Crystal; Symmetry; Case; Method; Remark; Result
beta-gallia; -; interstitial silver; r2SCAN with HSE06 band edges; "a lower state may be missing; less sure for a partly filled d or f shell; an unsure finite-size correction; the host's gap may be too narrow"; "charge-state transition level (3+/2+) referenced to the VBM 0.84 eV; charge-state transition level (3+/2+) under the CBM 3.35 eV"
diamond cubic Si; Fd-3m; interstitial Cd, net spin 1 μB at charge +1 and 0 μB at charge 0, in a metastable form at charge +1; DFT-HSE06; one charge is never the lowest (negative U); "charge-state transition level (+/0) referenced to the VBM 0.04 eV; donor ionization energy (+/0) 1.10 eV"